Calculated properties

We ran PBEsol+D3(BJ) on a neutral In monovacancy (site 8 of 8) in In8P3Sb5 (R3m) (pure-element reservoirs, 48-atom supercell) (remark: doubtful: it includes the strain energy of another functional's geometry) and found that its ΔE_f is 2.72 eV.